* Cd1 F2, free-standing 2D crystal: HSEsol ionization potential (IP) 10.43 eV